DFT results

## NbW3Se7Te in P3m1, Bi substituting for W (site 1 of 3), 1 in 9
vdW-DF-cx results
DOS within ~0.4 eV of EF: 0.343 states/eV per atom

## Y6UO12 in R-3, S substituting for O (4-fold site), 1 in 24
DFT (PBEsol) results
theoretical widest DOS gap near the Fermi level EF: 1.226 eV
theoretical E_LUMO − E_HOMO: 1.226 eV

## BeAs2 in C2/c, #15, Sb_As center (site 2 of 5), sublattice concentration 1/16
LAK results
theoretical widest DOS gap near the Fermi level EF: 0.852 eV
theoretical E_LUMO − E_HOMO: 0.852 eV

## Mg3Ga in Pmmn, #59
rev-vdW-DF2 results
remark: doubtful
DOS within ~0.4 eV of EF: 0.398 states/eV per atom

## Ba2CoB2O6(010) surface in C2/m, #12, slab thickness = 7.9 Å
HISS results
remark: not the ground state
total magnetic moment per atom: 0.3 μB per atom

## TiNbMo2N4 in P-6m2
r²SCAN+SOC results
volume: 10 A^3/atom

## Cs2CaCd2Te4 in C2/m, #12, Vac_Te^× center (3-fold site), 36-atom supercell, elemental reference states
r2SCAN meta-GGA results
defect formation energy: 2.5 eV

## MnRu5Al10 in I4mm, #107
DFT (PBEsol) results
volume: 13 A^3/atom

## epsilon-Fe5Al8, As_Al center (12-fold site), sublattice concentration 1/16
r2SCAN meta-GGA results
substitution energy: 1.0 eV

## KLa2TaO6 in R3
HSE06 hybrid DFT results
theoretical widest DOS gap near the Fermi level EF: 5.159 eV
theoretical E_LUMO − E_HOMO: 5.159 eV

## CsAgSnCl6 in P312, #149
DFT (PBEsol) results
CBM effective mass: 1.09 m_e

## HfPdNi in I4mm, #107
HSE06 hybrid DFT results
DOS within ~0.2 eV of EF: 0.438 states/eV per atom
mean Fermi velocity ⟨vF⟩: 5.492 10⁵ m/s

## MgZr3N4 in I4/mmm
DFT (PBEsol) results
remark: without LO-TO splitting
highest phonon wavenumber at q = 0 (without LO–TO splitting): 550 cm⁻¹

## Zr2AuZn(110) surface in P4/mmm, #123, slab thickness = 6.6 Å
DFT (PBEsol) results
surface energy per unit area: 1.7 J/m²

## TiNbFe4 in F-43m, Os substituting for Fe, 1 in 16
DFT-LDA results
DOS within ~0.4 eV of EF: 1.445 states/eV per atom
degree of spin polarisation around EF: -9.37 %

## Hf2Nb2CN2 in Imm2, #44
PET-OMAD-S (machine-learned potential) results
ΔHf: -1.2 eV per atom